Zr4AuGa in P4/mcc
functional: PET-OMat-S (machine-learned potential)
bulk modulus: 103 GPa

monoclinic PdGeS3 in C2/m, #12, Bi at the Ge position, 1 in 6
functional: DD-r2SCANH
remark: doubtful
calculated widest DOS gap near the Fermi level E_F: 1.087 eV

rhombohedral ordered Sn2.5Si0.5N4 in R-3m, #166
functional: AM05
CBM effective mass: 0.13 mₑ

trigonal ZnSrLiF6 in P312, #149
functional: PBEsol
elastic constant C33: 84.18 GPa
elastic constant C44: 35.08 GPa
Poisson's ratio from the Hill-averaged bulk and shear moduli: 0.335
longitudinal acoustic velocity (polycrystalline average): 4.733 km s⁻¹
transverse acoustic velocity v_T in polycrystalline form: 2.357 km s⁻¹
Debye temperature (elastic): 332.5 K

tetragonal AlZnFe2 in I4/mmm, #139, neutral Fe vacancy, 36-atom cell
functional: r²SCAN
average outward breathing displacement of the defect's nearest neighbours: -0.011 angstrom
maximum host-atom displacement Δr_max: 0.052 angstrom

tetragonal SnAgMg(110) slab in I4/mmm, #139, 4.5 Å film
functional: HSE06
remark: doubtful
electron work function: 3.98 eV

monoclinic MnMgF4(001) slab in C2/c, #15, 5.5 Å film
functional: vdW-DF2
ionization energy: 5.84 eV

CdHg2SSeTe in Imm2
functional: MS2
remark: doubtful: it includes the strain energy of another functional's geometry
mixing energy relative to Cd3SSeTe and Hg3SSeTe in the Imm2 structure: -21.48 meV atom⁻¹

orthorhombic ordered CdS0.25Te0.75 in Pmn2_1, #31
functional: PET-OMat-S (machine-learned potential)
bulk modulus: 38 GPa

orthorhombic AlTi3(001) slab in Pmmn, #59, 10.1 Å film
functional: BLYP
electron work function: 2.54 eV

rhombohedral Y3LaO6 in R3, #146, neutral Y vacancy (site 1 of 3), 30-atom cell
functional: r2SCAN+D3(BJ)-ATM
total spin magnetic moment of the cell: 3 μB
largest atomic spin magnetic moment: 0.635 μB

monoclinic Al3Ga5P2As6 in Pm, #6, neutral P antisite on the Al site (site 3 of 3), 32-atom cell
functional: PBEsol
calculated energy gap between occupied and unoccupied states: 0.000 eV

tetragonal MnGe2(100) slab in I4/mcm, #140, 11.7 Å film
functional: HSE06
electron work function: 4.49 eV

matlockite-type GdOCl(100) slab, 9.7 Å film
functional: r²SCAN
ionization energy: 5.92 eV

orthorhombic La4PSbAs2 in Cmmm, #65
functional: LDA
density of electronic states g(E) within roughly 0.4 eV on either side of the Fermi level: 0.193 states/eV per atom

tetragonal ZrScTe in P4/nmm, #129, W at the Sc position, 1 in 8
functional: PBEsol
density of electronic states g(E) within roughly 0.4 eV on either side of the Fermi level: 0.734 states/eV per atom

Mo2WSe3Te3, neutral Te antisite on the Se site (next to 3 Mo) in a sheet, 27-atom cell, from the pure elements
functional: vdW-DF-C09
defect formation enthalpy ΔH_f: 0.71 eV

rhombohedral Au2Pt3(10-11) slab in R-3m, #166, 9.7 Å film
functional: PBEsol
E_surf: 1.74 J/m2

monoclinic ZrSn2F8 in C2/m, #12, atomically thin sheet, 1 layer
functional: HSE06
E_vac − E_CBM: 1.55 eV

cubic SnTi3 in Pm-3m, #221
functional: LAK
density of electronic states g(E) within roughly 0.4 eV on either side of the Fermi level: 1.283 states/eV per atom

cubic Zn2AgSc(110) slab in F-43m, #216, 4.5 Å film
functional: PET-OMat-S (machine-learned potential)
E_surf: 0.98 J/m2

monoclinic TcBa3O6(010) slab in C2/m, #12, 6.0 Å film
functional: r²SCAN
electron work function: 2.21 eV

IrAl3 in P63/mmc, Sn substituting for Ir, 25% Sn
functional: HSEsol
density of electronic states g(E) within roughly 0.4 eV on either side of the Fermi level: 0.154 states/eV per atom

tetragonal PbLaO in P4/nmm, #129
functional: SevenNet-0 (machine-learned potential)
volume per atom: 25.3 Å³/atom